DFT results

ωB97M-V//ωB97X-D3(BJ) gives the gas-phase dissociative electron attachment e⁻ + CrO2HEt → CrO2H⁻ + C2H5 (remark: not checked against measurements; unsure, as CCSD(T) disagrees; the double hybrid and the other functionals disagree) a thermodynamic threshold energy at 0 K of -0.99 eV.

r2SCAN+rVV10//rev-vdW-DF2 predicts that the loss of one H atom from adsorbed CH₃C(O)₂CHC(CH₂)O to the Ru(101̄5) surface, leaving CH₃C(O)₂CHC(CH)O* and H* (remark: not checked against measurements) has a reaction energy relative to isolated adsorbed species, without coadsorbate interactions of 0.45 eV.

RPBE on rescaled PBEsol geometries gives the solute Ru on the (100) surface of Cu in Fm-3m (unreconstructed, with the step along [011], on the vicinal (9 -1 1) surface with terraces 11.4 Å wide, one Ru per 7.6 Å of step, with Ru in place of a step-edge Cu atom) (remark: relaxed with another moment than this method's) a Ru site moment, m(Ru) of 1.3 μ_B.

LAK on r2SCAN geometries predicts that an H atom (neighbours Ga at 1.68 Å (which has 3 O), Ga at 1.74 Å (3 O); nearest O at 2.66 and 2.72 Å) at an O vacancy holding one H (charge 0; as H on metal; the missing O was bonded to 3 Ga; nearest metals Ga at 1.9 Å, Ga at 1.9 Å, Ga at 2.0 Å, Ga at 3.3 Å and Ga at 3.3 Å) in a-InGaZnO (In:Ga:Zn = 1:3:2) (remark: a learned potential made the glass; it may ionize in a larger cell; this form is never the stable one in HSE06) has a N_s↑ − N_s↓ in the atom's PAW sphere of 0.006 electrons.

r2SCAN+rVV10 predicts that a slab model of the monoclinic Hf₀.₅Zr₀.₅O₂ (111) surface (P21/c, free-standing, 5 cation layers) (Hf and Zr in alternate planes, with 2 × (O replaced by 2 F) on each face per 49 Å² cell) (remark: not checked against measurements) has an average cation Bader charge in cation layer 1 (counted from the surface with the higher vacuum level) of 2.69 e, an average cation Bader charge in cation layer 2 (counted from the surface with the higher vacuum level) of 2.66 e, an average cation Bader charge in cation layer 3 (counted from the surface with the higher vacuum level) of 2.66 e, an average cation Bader charge in cation layer 4 (counted from the surface with the higher vacuum level) of 2.66 e and an average cation Bader charge in cation layer 5 (counted from the surface with the higher vacuum level) of 2.69 e.

B2GP-PLYP-D3(BJ)//ωB97X-D3(BJ) gives dissociative electron ionisation of isolated C₄F₁₀ to CF₃CFCF₂CF₃⁺ + F + 2e⁻ (cation rearranged) (parent molecule: decafluorobutane) (remark: this method's mean absolute error is over its lab check's limit) a thermodynamic threshold energy at 0 K of 14.29 eV.

LAK predicts that Cl on O's site in a stack of amorphous HfO2 and amorphous SiO2 between TiN(001) electrodes with 1.7 more O per nm² (2.4 Å from the electrode's outer plane at interface 1 (with the amorphous HfO2), at a site bonded to 2 Hf + 1 Ti, 8.6×10¹³ per cm²) (remark: one site in one model) has a defect-to-electrode electron transfer (Bader charge analysis) of 0.52 and a Bader partial charge of Cl of -0.71 e.

PBEsol ΔSCF on r2SCAN+rVV10 geometries predicts that a surface Hf atom (bonded to 6 O, and to N of the adsorbate; 1.0 Å below the adsorbate-free surface's top heavy atom; one of 3 alike) beside the adsorbed product of the step Hf(NEtMe)4 → Hf(NEtMe)3* + NEtMe* on bare monoclinic HfO2(-111) (coverage 0.76 per nm²) (remark: its lab check passed, but had no case like this; the product may have lower forms; less sure for a transition metal in a compound) has a ΔBE(Hf 4f7/2) vs. the substrate peak of -0.03 eV.

r2SCAN+rVV10//rev-vdW-DF2 gives CH₃CHCH_ad → CH₂CHCH_ad + H_ad on IrSi (011) (Si-terminated, axes b < a < c) (remark: the same calculation in rev-vdW-DF2 missed its lab check) an E_TS − E_IS, with the adsorbed reactant as initial state of 1.05 eV.

ωB97M-V/C-PCM//B3LYP-D4 gives the aqueous cleavage of the Si-Si bond of Si(SiH3)2(OH)-SiH3 (a cluster model of silicon) by F⁻ with NH4⁺ (3 further explicit waters, etchant at 1 mol/L, its parts already together, associative path) (remark: this method missed its lab check) a Gibbs free energy of association of the separated reactants into the reactant complex at 25 °C of 18.9 kJ/mol, a first transition-state free energy referenced to the reactants at infinite separation (silicon–fluorine bond formation, 25 °C) of 44.3 kJ/mol, a G(first intermediate, adduct) − G(separated reactants) at 25 °C of 34.3 kJ/mol, a Gibbs free energy of the second intermediate (bond cleaved, new group on the central atom) relative to the separated reactants at 25 °C of 62.8 kJ/mol and a ΔG_PC relative to isolated reactants (T = 25 °C) of -61.7 kJ/mol.

HSE06 + Boltzmann transport with a constant mean free path predicts that stage-1 RbC₈ (r2SCAN structure, axes a < b < c) (remark: the same calculation in r2SCAN missed its lab check; so anisotropic that a polycrystal's value can lie far from the mean) has a weak-field ordinary Hall coefficient at 295 K with the magnetic field along the a axis of -13.6 ×10⁻¹⁰ m³/C, an ordinary low-field Hall coefficient R_H for B ∥ b at 295 K (negative for electrons) of 2.01 ×10⁻¹⁰ m³/C, an ordinary part of the weak-field Hall coefficient at 295 K for H//c (R_H < 0 if electron-like) of 1.05 ×10⁻¹⁰ m³/C and a low-field ordinary Hall constant at 295 K, averaged over field directions (positive if hole-like) of -3.52 ×10⁻¹⁰ m³/C.

rev-vdW-DF2 on r2SCAN+rVV10 geometries predicts that one Ti atom on suspended single-layer 1H-MoS₂ with a vacancy cluster of one Mo plus its six nearest-neighbour S atoms (remark: the same calculation in r2SCAN+rVV10 missed its lab check; the empty opening is metastable) has an adsorption energy at the most stable site, relative to the isolated atom (positive = bound) of 7.45 eV and an energy relative to an adatom on the pristine sheet at its deepest site of -4.73 eV.

LAK on r2SCAN geometries gives an O atom (bonded to 2 In and 2 Zn; 2.81 Å from the defect) at an O vacancy holding two H (charge 0; as two H on metals; the missing O was bonded to 1 In, 1 Ga and 2 Zn; nearest metals Zn at 1.9 Å, Ga at 1.9 Å, Zn at 2.2 Å, In at 2.8 Å and Ga at 3.4 Å) in a-InGaZnO (In:Ga:Zn = 3:1:2) (remark: such values missed their lab check; a learned potential made the glass) a ¹⁷O QCC (C_Q) of -1.03 MHz.

RPBE//rev-vdW-DF2 gives the PdAl(201) surface in P2₁3, No. 198 (outer planes as cut: Al/Al/Pd/Pd at depths of 0.0/0.3/0.5/0.7 Å) (remark: not checked against measurements) a surface energy σ of 1.64 J/m2.

r2SCAN ΔSCF on r2SCAN+rVV10 geometries gives a C atom (in a molecule with no bond to the surface; bonded to 2 C and F; one of 2 alike) of intact adsorbed hexafluorobutadiene on a-SiO₂ with OH coverage of 4.1 nm⁻² (coverage 0.69 per nm²) (remark: not checked against measurements; one small patch, and a learned potential made the glass; the surface is metastable, as it has a lower form) a core-level C 1s binding-energy shift (relative to C bonded to 2 C and F in gaseous C4F6) of -0.76 eV, an initial-state part of the C 1s shift (relative to C bonded to 2 C and F in gaseous C4F6) of 0.04 eV and a final-state (screening) part of the C 1s shift (relative to C bonded to 2 C and F in gaseous C4F6) of -0.80 eV.

ωB97X-D3(BJ) gives gaseous RhF6⁻ (triplet, anion of: rhodium hexafluoride) a net Hirshfeld charge on the Rh atom of 0.83 e, a min. signed Hirshfeld charge on one F atom of -0.32 e, a Hirshfeld charge of the most positive fluorine atom of -0.27 e, a Hirshfeld spin population on the Rh atom of 1.36, a minimum Hirshfeld atomic spin population ρ_s(F) of 0.08 and a maximum Hirshfeld N_α − N_β on one F atom of 0.15.

rev-vdW-DF2 predicts that V₂H in C2/m, No. 12 has a minimum H-H distance of 2.649 Å, a shortest H-V interatomic distance of 1.786 Å and a minimum V-V distance of 2.508 Å.

optB88-vdW//rev-vdW-DF2 gives (110)-oriented γ-TiAl with Al(N(CH₃)₂)2F adsorbed on its Al-terminated surface (remark: the same calculation in rev-vdW-DF2 missed its lab check) a chemisorption or physisorption energy (negative if bound) of -2.95 eV and an E_form (ref. Al(s), CH₄(g), NH₃(g), HF(g), H₂(g)) of -1.32 eV.

r2SCAN+rVV10 predicts that the etch step (*Ge)(*Si)(*SiF)SiF + HF(g) → (*Si)(*SiF)SiF2 + *GeH (HF breaking the Si-Ge back bond; Ge in place of one of the site's Si neighbours) on Si(100)-(2×1):F with one F per dimer atom (1.18 nm² cell) (remark: not checked against measurements) has an E_ads = E(surface + reactant) − E(surface) − E(reactant) of -0.41 eV and a ΔE (separated reactants → product) of -0.66 eV.

PBEsol predicts that Ga at the Σ7 (321)[-111] symmetric tilt grain boundary in fcc Al (one solute atom per 1.19 nm²) (remark: the same calculation in r2SCAN missed its lab check) has an energy change on moving the solute from a substitutional site in bulk Al to the most stable segregation site of -0.21 eV.

r2SCAN+rVV10 predicts that tetragonal (P42/nmc) ZrO2 with In on 6.25% of the cation sites and compensating vacancies on 1.56% of the O sites (clamped to the polar phase's (111) plane at +2% biaxial strain, in its own lowest orientation, one quasi-random Zr30In2O63 cell) (remark: the tetragonal cell is distorted, and is tetragonal only on average) has a ⟨Z*⟩ of In of 3.55 e, a ⟨Z*⟩ of Zr of 5.35 e and a ⟨Z*⟩ of O of -2.66 e.

transition-state theory on r2SCAN+rVV10 predicts that H2 adsorbed on AlN(0001), with NH2 on three in four of the top Al atoms and NH3 on the rest, carrying the product of N-H* + Mo(NtBu)2(NMe2)2 → N-Mo(NtBu)2(NMe2)* + HNMe2 (1.00 nm² cell) (remark: not checked against measurements; the polar slab has an unscreened field; the precursor's own reaction is doubtful) has an Arrhenius E_des for intact molecular desorption at 250 °C of 0.01 eV, a log10 of the attempt frequency for molecular desorption in s⁻¹ at 250 °C of 11.7, a lg(k_des/s⁻¹), molecular desorption, T = 150 °C of 11.6, a lg(k_des/s⁻¹), molecular desorption, T = 250 °C of 11.6, a lg(k_des/s⁻¹), molecular desorption, T = 350 °C of 11.6 and a lg(k_des/s⁻¹), molecular desorption, T = 450 °C of 11.6.

HSE06 ΔSCF gives a Zr atom (bonded to 6 O at 2.02 to 2.53 Å; 6.0 Å into the amorphous Hf0.5Zr0.5O2 from the interface) in a stack of a-Hf₀.₅Zr₀.₅O₂ on a-SiO₂ (remark: atoms' shifts narrowly missed their lab check; one small model of the interface) a Zr 3d core-electron binding energy shift (ΔCEBE), with the a-Hf₀.₅Zr₀.₅O₂ interior average set to zero of 0.27 eV.

r²SCAN gives S at a vacancy trap site in Mo in Im3̄m, No. 229 (S next to 13 Mo) (remark: rough, from a coarse k-mesh) a defect relaxation volume of -3.2 Å3.

r2SCAN+rVV10//rev-vdW-DF2 gives the NH* + O* -> OH* + N* step on the W(110) slab (remark: the same calculation in rev-vdW-DF2 missed its lab check) a reaction barrier referenced to the separately adsorbed reactants of 1.74 eV.

r²SCAN gives O vacancy with added H near the amorphous Al₂O₃/amorphous InGaZn₄O₇ interface (1.0 Å into the amorphous InGaZn4O7 from interface 1) (remark: one site in one model; a lower structure may be missing; the passivant doesn't stay bonded at the defect; includes a wider rearrangement of the stack; its depth differs with its charge; not checked against measurements) a binding energy (positive if bound) relative to interstitial H 6.9 Å into the amorphous InGaZn₄O₇, Fermi level at the VBM of amorphous InGaZn₄O₇ of -0.68 eV, a binding energy (positive if bound) relative to interstitial H 6.9 Å into the amorphous InGaZn₄O₇, Fermi level at mid-gap of amorphous InGaZn₄O₇ of -0.68 eV and a binding energy versus interstitial H 6.9 Å into amorphous InGaZn₄O₇, positive if bound, n-type limit with E_F at the a-InGaZn₄O₇ CBM of -0.68 eV.

PBEsol predicts that Sn-alloyed polar Pca2₁ ZrO₂ with Sn on 25% of cation sites (stress-free, one quasi-random Zr24Sn8O64 cell, uniform polarization reversal with the polar and spacer layers swapping roles) (remark: not checked against measurements) has a polarization reversal barrier of 21.0 meV per formula unit, an end-point energy difference of the switching path (final minus initial) at fixed dopant arrangement of -3.0 meV per formula unit and a ferroelectric polarization P_s along c, half of the total reversal 2P_s of 39.6 μC/cm².

r²SCAN predicts that a Ga atom (bonded to 5 O; 2.93 Å from the defect) at interstitial H (charge -1; as a hydroxyl; nearest metals Ga at 2.5 Å, In at 2.6 Å, Ga at 2.6 Å, In at 2.8 Å and Ga at 2.9 Å) in amorphous In-Ga-O with In:Ga = 1:2 (remark: not checked against measurements; a learned potential made the glass; metals trap two of the electrons, and in HSE06 such forms are almost never as stable as charge +1; includes a lasting rearrangement of the glass; without the cell's charged background, about 0.2 eV higher per unit of positive charge; with the core hole its sign may differ) has a Ga 1s XPS binding energy shift (initial-state approximation) referenced to the mean of all Ga sites in the defect-free film of 0.13 eV and a ΔE_B(Ga 1s, initial state) with respect to the same site in the defect-free cell of 0.27 eV.

r²SCAN gives the Σ3 (771)/(113)[1-10] asymmetric tilt grain boundary in diamond-cubic Ge (remark: not checked against measurements; a lower structure may exist) a work of separation relative to the crystal's relaxed free surfaces of 2.26 J/m2.

r²SCAN predicts that an In atom (bonded to 4 O; 3.03 Å from the defect) at an O vacancy holding two H (charge +2; as one H on metal and a hydroxyl; the missing O was bonded to 1 In, 1 Ga and 1 Zn; nearest metals Ga at 1.6 Å, Zn at 2.0 Å, Zn at 3.0 Å, In at 3.0 Å and In at 3.6 Å) in amorphous InGaZnO4 of low density (5.24 g/cm³) (remark: such values missed their lab check, which had only other elements; a learned potential made the glass) has a C_Q (e²qQ/h) of ¹¹⁵In of 465 MHz and an EFG asymmetry parameter η of 0.15.

r²SCAN predicts that CrB-type YSi (remark: not checked against measurements) has an a-axis ρ₀λ figure of merit in the constant-mean-free-path approximation of 58.8 ×10⁻¹⁶ Ω m², a ρ₀λ product along b (constant mean free path approximation) of 33.3 ×10⁻¹⁶ Ω m², a c-axis ρ₀λ figure of merit in the constant-mean-free-path approximation of 8.20 ×10⁻¹⁶ Ω m² and a directionally averaged resistivity–mean free path product, constant-λ approximation of 17.8 ×10⁻¹⁶ Ω m².

transition-state theory on r2SCAN+rVV10 gives the reaction N-H* + Ru(tmm)(CO)3 → N-Ru(CO)3(tmm·H)* (Ru(tmm)(CO)3 = tricarbonyl(trimethylenemethane)ruthenium) at a full inhibitor layer of acetic acid (bound by AcOH + NH2* → C2H3O2* + NH3; 4.3 per nm²) on a-Si₃N₄ with 4.3 NH₂/nm² and 4.3 NH/nm² (1.16 nm² cell, gas at 10 Pa) (remark: not checked against measurements; its edge-sharing tetrahedra may be unusually reactive; one patch of a glass that a learned potential made; other bonds change too; the product can fall back, so it assumes a further step that takes 1 s; the slab has a lower form; with estimated vibrations) a log10 of the net rate per site in s⁻¹ at 150 °C, for this reaction in the absence of competing ones of -24.6, a log10 of the net rate per site in s⁻¹ at 250 °C, for this reaction in the absence of competing ones of -22.1 and a log10 of the net rate per site in s⁻¹ at 350 °C, for this reaction in the absence of competing ones of -20.7.